First-principles data

DD-RSH-CAM run on rhombohedral yttrium oxide fluoride, point defect N_F finished: nearest-neighbor N-O distance (charge state +4) = 1.22 Å, off-center displacement of N (charge state +4) = 0.38 Å, nearest-neighbor N-O distance (charge state +3) = 1.32 Å, off-center displacement of N (charge state +3) = 0.24 Å, nearest-neighbor N-O distance (charge state +2) = 1.23 Å, off-center displacement of N (charge state +2) = 1.37 Å
DFT (PBEsol) run on perovskite LaScO3, (111) film at +2% biaxial strain, space group P21/c, pseudocubic axes a ≤ b ≤ c (remark: the same calculation in r2SCAN+rVV10 missed its lab check; r2SCAN+rVV10 missed a lab check of how strain shifts anatase's soft mode) finished: soft-mode frequency (E ∥ a) = 152 cm⁻¹, b-axis soft-mode frequency = 152 cm⁻¹, c-axis soft-mode frequency = 128 cm⁻¹, soft-mode fraction of the ionic dielectric constant along a = 0.27, proportion of the ionic dielectric response along b arising from the soft phonon = 0.27, soft-mode share of the c-axis lattice permittivity = 0.56
HSE06-D3(BJ)//r2SCAN+rVV10 run on fluorinated anatase TiO2(101), with 10.3 F per nm², reaction Ti(acac)2* + F* + Sn(acac)2(g) → Ti(acac)3* + SnF(acac)(g) at a top Ti atom (originally bonded to 4 O and 2 F), 1.16 nm² cell (remark: not checked against measurements; a state may be metastable; crowded by its periodic images) finished: ligand uptake energy (negative = exothermic) = 0.49 eV
ωB97X-D3(BJ) run on gaseous Mo(EtCp)2⁺, quartet, cation of: bis(ethylcyclopentadienyl)molybdenum finished: zero-point vibrational energy (ZPVE) = 7.746 eV
HSE06 + transition-state theory with a kT/h prefactor run on N DB with three Ga back bonds near the Al₂O₃/(0001) GaN interface, 1.1 Å into the GaN from interface 2, the N face, (000-1), of GaN against Al2O3, total charge +1, reaction: among the atoms of N-H + H on an anion, a step that breaks N-H, Al-O, Al-O, Al-O and O-H and forms N-H, Al-O, O-Al, Al-O and O-H (remark: one path at one site in one model; a more direct path may be much lower; not checked against measurements) finished: log10 of the zero-point-energy-corrected forward reaction frequency in Hz (s⁻¹) at 125 °C = 2.4, log10 of the zero-point-energy-corrected forward reaction frequency in Hz (s⁻¹) at 400 °C = 6.9, log10 kr (s⁻¹, ZPE-corrected, T = 125 °C) = -0.8, log10 kr (s⁻¹, ZPE-corrected, T = 400 °C) = 5.1
DFT (r2SCAN) run on germanium(IV) oxide [P4₂/mnm], shear displacement by [110] across the (001) plane, d = 1.44 Å between the atomic planes on either side of the cut finished: modulus of the Burgers vector for this slip = 6.239 Å
optB88-vdW//rev-vdW-DF2 run on cleavage of nitrogen from surface-bound CH₂N, with CH₂ and N both staying adsorbed, on tetragonal WSi₂(112) terminated by silicon (remark: the same calculation in rev-vdW-DF2 missed its lab check; the surface itself rearranges) finished: activation barrier relative to the adsorbed reactant = 1.02 eV
rev-vdW-DF2 run on CCHC adsorbed on Ru(0001) precovered with 3.9 O per nm², 1.02 nm² cell finished: d(C_ads–Ru_surf), shortest = 2.00 Å, C-C bond length of the adsorbed species = 1.45 Å, C–H bond length in the adsorbate = 1.09 Å
dielectric-dependent range-separated hybrid r2SCAN run on Hf-substitutional Ru in freestanding ML 1T-HfS₂ (remark: such values missed their lab check) finished: E(−1/−2) - E_VBM = 2.31 eV, E_CBM - E(−1/−2) = 0.74 eV, Fermi-level position of the -1/-2 charge-state transition, with the vacuum level as zero = -5.18 eV
HSE06 ΔSCF on r2SCAN+rVV10 geometries run on clean (001)-oriented monoclinic HfO₂ surface, surface Hf atom (bonded to 4 O, and to C of the adsorbate; 0.8 Å below the adsorbate-free surface's top heavy atom) beside reacted AlMe3 (split into C2H6Al (on Hf and O) and CH3 (on Hf)), coverage = 0.95/nm2 (remark: its lab check passed, but had no case like this; the surface is metastable, as it has a lower form; other products may be lower; less sure for a transition metal in a compound) finished: ΔEB(Hf 4f7/2) relative to the substrate line = -0.38 eV
HSE06 on r2SCAN geometries run on GaN [P63mc], wurtzite structure, under a constant hydrostatic pressure of 8 GPa, in tension along [2-1-10], other stresses relaxed, stress and strain counted from the hydrostatic state (remark: not checked against measurements) finished: estimated ideal tensile strength σ_ideal at the r2SCAN peak-stress strain = 40.2 GPa
DFT (PBEsol) run on pseudomorphic Al on monolayer MoS2 (remark: the same calculation in r2SCAN+rVV10 missed its lab check on wetting) finished: film growth energy per atom for ML 1 with unstrained bulk metal as the reference (negative sign = wetting) = 0.97 eV, layer 2 addition energy per atom, relative to the equilibrium bulk metal = 0.20 eV, layer 3 addition energy per atom, relative to the equilibrium bulk metal = 0.07 eV, change in surface free energy from the first ML at 0 K, with the metal chemical potential set to the bulk metal = 1.82 J/m², Eb(1 ML) = (E_slab + N E_atom − EML/slab)/N = 2.84 eV